First-principles data

Compound	Symmetry	System	Theory	Remark	Result
rhombohedral K$_3$(CO$_3$)F	R$\bar{3}$c, no. 167	native K interstitial (K$_{\mathrm{i}}$)	r²SCAN with HSE06 band edges	further charges may be stable	trap level E$_t$ − E$_v$ (0/+1) 5.04 eV; trap depth E$_c$ − E$_t$ (0/+1) 0.84 eV
monoclinic yttrium aluminum nitride (YAl$_7$N$_8$)	Cm, no. 8	missing N atom (v$_{\mathrm{N}}$), at (0.7, 0, 0.01), Wyckoff 2a	r²SCAN with HSE06 band edges	further charges may be stable	trap level E$_t$ − E$_v$ (+2/+3) 1.24 eV; trap depth E$_c$ − E$_t$ (+2/+3) 3.29 eV; trap level E$_t$ − E$_v$ (+1/+2) 1.49 eV; trap depth E$_c$ − E$_t$ (+1/+2) 3.04 eV; trap level E$_t$ − E$_v$ (0/+1) 4.00 eV; trap depth E$_c$ − E$_t$ (0/+1) 0.53 eV
bixbyite In$_2$O$_3$	-	Be incorporated on the In sublattice (Be$_{\mathrm{In}}$)	hybrid DFT (HSE06)	the host may rearrange around Be_In(+1)	trap level E$_t$ − E$_v$ (0/+1) 0.85 eV; trap depth E$_c$ − E$_t$ (0/+1) 1.75 eV
monoclinic BaSn(PO$_4$)$_2$	C2/m, no. 12	Cl incorporated on the O sublattice (Cl$_{\mathrm{O}}$), Wyckoff site 4i, x = 0.31, y = 0, z = 0.88	hybrid DFT (HSE06)	-	trap level E$_t$ − E$_v$ (-1/+1) 4.33 eV; trap depth E$_c$ − E$_t$ (-1/+1) 1.61 eV
orthorhombic Cu$_2$HgSiS$_4$	Pmn2$_1$, no. 31	P incorporated on the Si sublattice (P$_{\mathrm{Si}}$)	hybrid DFT (HSE06)	further charges may be stable	trap level E$_t$ − E$_v$ (0/+1) 1.62 eV; trap depth E$_c$ − E$_t$ (0/+1) 0.02 eV
ferroelectric orthorhombic HfO$_2$	-	La–Zr complex (La$_{\mathrm{Hf}}$–Zr$_{\mathrm{Hf}}$)	PBE0	the host may rearrange around La_Hf–Zr_Hf(+1); the host may rearrange around La_Hf–Zr_Hf(+2)	trap level E$_t$ − E$_v$ (+1/+2) 0.78 eV
BaGe4O9	P321	Al on Ge's site, site 1a at 0 0 0	r²SCAN with HSE06 band edges	The perfect crystal gains by a distortion that a defect or a carrier set off in another calculation, so it is probably unstable at 0 K, and these numbers are for the undistorted form	trap level E$_t$ − E$_v$ (-1/0) 1.66 eV; trap depth E$_c$ − E$_t$ (-1/0) 3.54 eV
tetragonal lanthanum niobium oxide (LaNbO$_4$)	I4$_1$/a, no. 88	missing Nb atom (v$_{\mathrm{Nb}}$)	hybrid DFT (HSE06)	-	trap level E$_t$ − E$_v$ (-2/0) 2.53 eV; trap depth E$_c$ − E$_t$ (-2/0) 3.24 eV
monoclinic RbTaO$_3$	-	N incorporated on the O sublattice (N$_{\mathrm{O}}$), Wyckoff site 4i, x = 0.12, y = 0, z = 0.45	hybrid DFT (HSE06)	further charges may be stable	trap level E$_t$ − E$_v$ (+2/+3) 1.81 eV; trap depth E$_c$ − E$_t$ (+2/+3) 3.32 eV; trap level E$_t$ − E$_v$ (+1/+2) 1.86 eV; trap depth E$_c$ − E$_t$ (+1/+2) 3.27 eV; trap level E$_t$ − E$_v$ (-1/+1) 1.98 eV; trap depth E$_c$ − E$_t$ (-1/+1) 3.15 eV
tetragonal ordered Mg$_{0.8}$Cd$_{0.2}$S	I$\bar{4}$m2, no. 119	Al incorporated on the Mg sublattice (Al$_{\mathrm{Mg}}$), atomic position 4e: 0, 0, 0.4	DD-RSH-CAM	-	trap level E$_t$ − E$_v$ (0/+1) 4.64 eV; trap depth E$_c$ − E$_t$ (0/+1) 0.09 eV; trap level E$_t$ − E$_v$ (-1/0) 4.65 eV; trap depth E$_c$ − E$_t$ (-1/0) 0.07 eV
tetragonal Ga$_2$GeTe	I$\bar{4}$2d, no. 122	H in an interstitial position (H$_{\mathrm{i}}$)	DD-RSH-CAM	-	trap level E$_t$ − E$_v$ (-1/+1) 0.62 eV; trap depth E$_c$ − E$_t$ (-1/+1) 0.64 eV
cubic LaPdBi intermetallic	F$\bar{4}$3m, no. 216	missing Bi atom (v$_{\mathrm{Bi}}$)	hybrid DFT (HSE06)	-	trap level E$_t$ − E$_v$ (0/+1) 0.46 eV; trap depth E$_c$ − E$_t$ (0/+1) 0.01 eV